DFT results

At the PBE level, lanthanum lutetium oxide (LaLuO3) (P3m1, no. 156) (+1.5% (0001) biaxial strain, out-of-plane dimension fixed) shows a mean distance to the nearest neighbour of 2.348 Å, a shortest distance from O to its first shell of neighbours of 2.180 Å and a longest distance from O to its first shell of neighbours of 3.169 Å.
At the PBE level, intermetallic Pt3Zn3Sn2 (Pm, no. 6) (ε = +1.6% along [010], all other strain components zero) shows a mean distance to the nearest neighbour of 2.601 Å, a shortest distance from Sn to its first shell of neighbours of 2.632 Å and a longest distance from Sn to its first shell of neighbours of 3.136 Å.
At the PBEsol level, the cesium lanthanum sulfide CsLaS2 (R-3m, no. 166) (+3% (0001) biaxial strain, out-of-plane dimension fixed) shows a mean distance to the nearest neighbour of 3.093 Å, a shortest distance from Cs to its first shell of neighbours of 3.575 Å and a longest distance from Cs to its first shell of neighbours of 3.575 Å.
At the LDA level, the barium lanthanum aluminum oxide Ba2LaAl3O9 (P-3m1, no. 164) (lattice fixed to that of Ba2LaFe3O9) shows a mean distance to the nearest neighbour of 2.068 Å and a mean distance from the Al site to its 6 nearest neighbours of 1.916 Å.
According to PBEsol, the iridium platinum silicide IrPtSi2 (Pmc2_1, no. 26) (+5.4% shear, axes [010] and [100]) has a mean distance to the nearest neighbour of 2.389 Å, a shortest distance from Si to its first shell of neighbours of 2.374 Å and a longest distance from Si to its first shell of neighbours of 2.912 Å.
According to PBEsol, a two-dimensional (2D) nanosheet of ordered W0.5Mo0.5O3 (both in-plane lattice constants changed by +2.4%) (remark: doubtful) has a mean distance to the nearest neighbour of 1.771 Å, a shortest distance from W to its first shell of neighbours of 1.685 Å and a longest distance from W to its first shell of neighbours of 2.136 Å.
At the PBE level, intermetallic RuCu (C2/m, no. 12) (lattice fixed to that of NiCu) shows a mean distance to the nearest neighbour of 2.426 Å and a mean distance from the Ru site to its 12 nearest neighbours of 2.525 Å.
At the PBEsol level, Cd4SeTe3 (R3m) (+3% biaxial strain in the (10-10) plane, other dimensions held) shows a mean distance to the nearest neighbour of 2.788 Å, a shortest distance from Cd to its first shell of neighbours of 2.691 Å and a longest distance from Cd to its first shell of neighbours of 2.880 Å.
At the PBE level, calcite-type sodium nitrate (-3% (0001) biaxial strain, out-of-plane dimension fixed) shows a mean distance to the nearest neighbour of 1.487 Å, a shortest distance from N to its first shell of neighbours of 1.265 Å and a longest distance from N to its first shell of neighbours of 1.265 Å.
At the PBEsol level, the titanium tin molybdenum sulfide Ti2SnMoS8 (C2/m, no. 12) (+1.8% shear, axes [010] and [100]) shows a mean distance to the nearest neighbour of 2.415 Å, a shortest distance from S to its first shell of neighbours of 2.395 Å and a longest distance from S to its first shell of neighbours of 2.619 Å.
At the PBE level, GeSi6C6Sn (R3m, no. 160) (ε = +2% along [11-20], all other strain components zero) shows a mean distance to the nearest neighbour of 1.950 Å, a shortest distance from Si to its first shell of neighbours of 1.851 Å and a longest distance from Si to its first shell of neighbours of 1.982 Å.
At the PBE level, intermetallic Hf2Rh3Zn3 (P4mm, no. 99) (+1.5% (001) biaxial strain, out-of-plane dimension fixed) shows a mean distance to the nearest neighbour of 2.759 Å, a shortest distance from Rh to its first shell of neighbours of 2.687 Å and a longest distance from Rh to its first shell of neighbours of 2.856 Å.